First-principles data

CCSD(T)//ωB97X-D3(BJ) gives the gas-phase dissociative electron attachment e⁻ + Co(EtCp)H → Co(EtCp)⁻ + H (remark: not checked against measurements) a thermochemical threshold energy at 0 K of 2.15 eV. r2SCAN meta-GGA gives Niᵢ diffusion in theta-Al₂O₃ (path: the lowest for long-range travel along one line, charge +2) (remark: a rival form or path lies close; not checked against measurements) a migration volume (positive if pressure raises the barrier) of 1.0 Å³. HSE06 hybrid DFT predicts that the P_Si–Y_Hf pair in zircon-type HfSiO₄ (charge +1, spin 1/2, about Cs symmetry, nucleus: Hf with 8 O at 2.05 to 2.27 Å, 2.25 Å from the atom with the most spin) (remark: the isotropic part lacks core polarization) has an isotropic ¹⁷⁷Hf hyperfine coupling a of -11.0 MHz and an axial ¹⁷⁷Hf hyperfine coupling b (A∥ = a + 2b) of -0.55 MHz. DFT (PBEsol) gives the Σ99 (771)[1-10] symmetric tilt grain boundary in fcc Cu (pulled along its normal at 0 K with the lateral lattice held, 66-site bicrystal 2.5 Å across at its narrowest with boundaries 12 Å apart, 450 eV cutoff) (remark: not checked against measurements; a lower structure of the boundary exists; a rearranged structure's, as it gave way in part first, so it may depend much on the loading steps; usually a few % past an instability) an ideal tensile strength (the highest normal stress) of 22.9 GPa. PW6B95-D3(BJ)//ωB97X-D3(BJ) gives the reactant complex of the gas-phase oxidative addition Ru(acac)2(CO) + HI → RuH(acac)2I(CO) (singlet; acac: acetylacetonate) (remark: not checked against measurements) an enthalpy at 298 K relative to the separated reactants of -44.8 kJ/mol. PBEsol on r2SCAN geometries predicts that the recoil ejection of GaCl from the surface of GaN(0001) with 0.75 ML Cl (three per four top-layer Ga atoms) (kick along the outward normal to the group GaCl as a whole with ligands that it shared with its neighbours, which has 3 Ga-N, 1 Ga-Cl and 1 Cl-Ga bonds to the surface and whose Ga lies 2.12 Å below the highest atom, 1.05 nm² cell at 0 K) (remark: not checked against measurements) has a frozen-atom removal energy (to take neutral GaCl far away with every atom frozen) of 7.73 eV. LAK on r2SCAN geometries gives a Ga atom (neighbours O at 1.80 and 1.85 Å; H at 1.68 Å; nearest metal Zn at 2.77 Å; 1.66 Å from the defect) with the most spin in its sphere at an O vacancy holding one H (charge 0; as H on metal; the missing O was bonded to 2 In and 1 Ga; nearest metals Ga at 1.7 Å, In at 2.0 Å, In at 2.4 Å, Ga at 3.3 Å and Zn at 3.4 Å) in a-InGaZnO₄ (cooling rate 3 K/ps) (remark: not checked against measurements; a learned potential made the glass; it may ionize in a larger cell; the isotropic part lacks core polarization; this form is never the stable one in HSE06) an isotropic ⁶⁹Ga hyperfine coupling of 2161 MHz, a principal ⁶⁹Ga hyperfine value (smallest in size) of 2083 MHz, a principal ⁶⁹Ga hyperfine value (middle in size) of 2087 MHz and a principal ⁶⁹Ga hyperfine value (largest in size) of 2312 MHz. r2SCAN+rVV10 gives the reaction Si-O + NH3 → Si-NH2 + H-O of one molecule with one Si-O bond in a-La₂Si₂O₇ (at one 1.63 Å bond picked for a low transition state, with the attacked Si bonded to 4 O, and the leaving O to 1 Si and 2 La at angles of 100° and 130° to the bond) (remark: barely checked against measurements; a learned potential made the glass; other bonds change too; probably about 0.2 eV too low, to judge by coupled cluster on molecules; the search is unsure in glasses with a metal; the highest of 3 saddles; includes a lasting rearrangement of the glass) a transition-state energy (relative to the free gas and the empty glass) of 0.39 eV. PBE0-D3(BJ)/SMD//B3LYP-D4 gives Si–Si scission by HF(aq) in SiH₃-SiH₃ (Si cluster model) (1 further explicit water, etchant at 1 mol/L, direct path with no adduct) (remark: this method missed its lab check; a structure keeps a stray imaginary mode) a Gibbs energy of the transition state relative to the separated reactants (Si-F forms, Si-Si breaks and 2 H transfers, 25 °C) of 149.0 kJ/mol. PBEsol on HSE06 geometries gives the Ga_Si–Hᵢ pair in 4H-SiC (P6₃mc, hexagonal) (4H polytype, charge -1, spin 1/2, on the quasi-cubic site of Si, about Cs symmetry, nucleus: Ga with 4 C at 1.99 to 2.01 Å, part of the defect, 2.42 Å from the atom with the most spin) (remark: this charge is never the stable one) a quadrupole coupling eQVzz/h of ⁶⁹Ga of -3.52 MHz and a net spin on the atom (in its Voronoi cell) of 0.010 electrons. HISS predicts that the C_O–La_Hf pair in monoclinic HfO₂ (P2₁/c, monoclinic) (on the O site with 3 Hf neighbours at a mean 2.08 Å, net spin 1 μB at charge +2 and 2 μB at charge +1, in a metastable form at charge +2) (remark: it has rearranged away from the named sites; one charge is never the lowest (negative U); such values missed their lab check) has a relaxation energy (charge +2, from the geometry of charge +1) of 1.47 eV, a Huang Rhys factor (charge +2, from the geometry of charge +1) of 39, an effective phonon energy (charge +2, along the +2/+1 configuration coordinate) of 33 meV, a relaxation energy (charge +1, from the geometry of charge +2) of 1.59 eV, a Huang Rhys factor (charge +1, from the geometry of charge +2) of 43 and an effective phonon energy (charge +1, along the +2/+1 configuration coordinate) of 33 meV. ωB97M-V//ωB97X-D3(BJ) predicts that gaseous TiH(iPr)3 (name: hydridotriisopropyltitanium) has a C 2p share of the orbital emptied by vertical ionization of 64 %, a H 1s share of the orbital emptied by vertical ionization of 18 %, a Ti 3d share of the orbital emptied by vertical ionization of 8 %, a Ti 4s share of the orbital emptied by vertical ionization of 6 % and a root-mean-square radius of the orbital emptied by vertical ionization of 2.3 Å. HSE06 on r2SCAN geometries gives interstitial Au at the Frank partial of interstitial type in cubic Si (Fd3̄m, cubic) (Burgers vector 1/3⟨111⟩, line along ⟨110⟩, fault plane (111), core structure: 5/7 ring, with every atom fourfold, one defect per 15.4 Å of line) (remark: the same calculation in r2SCAN missed its lab check) a binding energy to the dislocation (positive if they attract, charge +1) of 1.98 eV and a binding energy to the dislocation (positive if they attract, charge 0) of 2.38 eV. RPBE on r2SCAN geometries gives a Mn-for-C substitution in hexagonal Ti3SiC2 (P63/mmc) (remark: not checked against measurements) a solution energy (against bulk Mn and diamond) of 5.03 eV. LAK ΔSCF on r2SCAN geometries gives a Ga atom (neighbours O at 1.79, 1.83 and 1.87 Å; H at 1.64 Å; nearest metal Ga at 3.04 Å; 1.64 Å from the defect) at an O vacancy holding one H (charge +1; as H on metal; the missing O was bonded to 1 In and 2 Ga; nearest metals Ga at 1.7 Å, Ga at 1.8 Å, In at 2.6 Å, Ga at 3.3 Å and In at 3.7 Å) in amorphous indium gallium oxide with an atomic In:Ga ratio of 1:5 (remark: not checked against measurements; a learned potential made the glass; without the cell's charged background, about 0.2 eV higher per unit of positive charge) a core-level Ga 2p binding-energy shift (relative to its element's mean in the defect-free film) of 0.05 eV. r2SCAN+rVV10 predicts that wurtzite GaN with Ca on 16.7% of the cation sites and Si on 16.7% of the cation sites ((0001) film at 0% biaxial strain, one quasi-random Ga32Ca8Si8N48 cell) (remark: not checked against measurements) has a lattice constant a of 3.233 Å and a lattice constant c of 5.205 Å.